- RbVN2 [Fd-3m]: vdW-DF3-opt2 modulus of rigidity (Hill average) 37.40 GPa, VRH-averaged elastic modulus E 100.8 GPa, elastic stiffness c11 140.2 GPa, elastic stiffness c12 94.37 GPa, elastic stiffness c44 51.97 GPa, ν (Hill average) 0.347
- Cr2Ru3Ir3 [Fmmm]: PET-OMat-S (machine-learned potential) modulus of rigidity (Hill average) 170.3 GPa, VRH-averaged elastic modulus E 418.5 GPa, highest Gamma-point phonon wavenumber of the calculated cell 231.7 cm^-1, ν (Hill average) 0.229, longitudinal wave velocity of the polycrystalline aggregate 5.686 km/s, transverse sound velocity vt of the polycrystalline aggregate 3.373 km/s
- ordered Ba0.25Ca0.75Te [Pm-3m]: PBEsol+D3 modulus of rigidity (Hill average) 23.10 GPa, VRH-averaged elastic modulus E 58.21 GPa, elastic stiffness c11 100.8 GPa, elastic stiffness c12 10.23 GPa, elastic stiffness c44 14.19 GPa
- LaYSc2Sb2 [Imma]: SevenNet-l3i5 (machine-learned potential) modulus of rigidity (Hill average) 25.05 GPa, VRH-averaged elastic modulus E 66.72 GPa, highest Gamma-point phonon wavenumber of the calculated cell 224.1 cm^-1, mixing enthalpy with respect to P4/nmm YScSb and P4/nmm LaScSb 11.62 meV per atom, ν (Hill average) 0.331, longitudinal wave velocity of the polycrystalline aggregate 4.188 km/s
- IrTi5 [P4/mmm]: PET-OMAD-S (machine-learned potential) modulus of rigidity (Hill average) 44.34 GPa, VRH-averaged elastic modulus E 118.7 GPa, elastic stiffness c11 176.2 GPa, elastic stiffness c12 103.7 GPa, elastic stiffness c13 102.0 GPa, elastic stiffness c33 142.9 GPa
- Ta5VSn6 [C2/m]: PET-MAD-S 1.6 (machine-learned potential) modulus of rigidity (Hill average) 67.78 GPa, VRH-averaged elastic modulus E 170.5 GPa, highest Gamma-point phonon wavenumber of the calculated cell 262.0 cm^-1, mixing enthalpy with respect to P6/mmm VSn and P6/mmm TaSn 17.04 meV per atom, ν (Hill average) 0.258, longitudinal wave velocity of the polycrystalline aggregate 4.499 km/s
- Hf2N2Se [Immm]: PET-OMat-S (machine-learned potential) modulus of rigidity (Hill average) 49.51 GPa, VRH-averaged elastic modulus E 130.9 GPa, relative energy vs. the P-3m1 polymorph 25.36 meV per atom, ν (Hill average) 0.322, longitudinal wave velocity of the polycrystalline aggregate 4.653 km/s, transverse sound velocity vt of the polycrystalline aggregate 2.384 km/s
- ZrTaV2Ge2 [P4mm]: PET-OMat-S (machine-learned potential) modulus of rigidity (Hill average) 51.66 GPa, VRH-averaged elastic modulus E 140.3 GPa, elastic stiffness c11 197.2 GPa, elastic stiffness c12 191.6 GPa, elastic stiffness c13 96.92 GPa, elastic stiffness c33 317.4 GPa
- PtBa2O4 [Cmmm]: DFT (PBEsol) modulus of rigidity (Hill average) 34.21 GPa, VRH-averaged elastic modulus E 91.12 GPa, ν (Hill average) 0.332, longitudinal wave velocity of the polycrystalline aggregate 4.523 km/s, transverse sound velocity vt of the polycrystalline aggregate 2.270 km/s
- GaMoTa2 [P4/mmm]: PET-MAD-S 1.6 (machine-learned potential) modulus of rigidity (Hill average) 64.89 GPa, VRH-averaged elastic modulus E 172.2 GPa, elastic stiffness c11 226.4 GPa, elastic stiffness c12 125.5 GPa, elastic stiffness c13 126.8 GPa, elastic stiffness c33 291.9 GPa
- AlAgMo3Ti3 [R3]: PET-MAD-S 1.6 (machine-learned potential) modulus of rigidity (Hill average) 70.96 GPa, VRH-averaged elastic modulus E 184.8 GPa, elastic stiffness c11 255.0 GPa, elastic stiffness c12 113.1 GPa, elastic stiffness c13 108.6 GPa, elastic stiffness c33 234.8 GPa
- ordered PbS0.2Te0.8 [C2/m]: SevenNet-l3i5 (machine-learned potential) modulus of rigidity (Hill average) 20.80 GPa, VRH-averaged elastic modulus E 52.96 GPa, ν (Hill average) 0.273, longitudinal wave velocity of the polycrystalline aggregate 2.920 km/s, transverse sound velocity vt of the polycrystalline aggregate 1.632 km/s, θD^el 167.7 K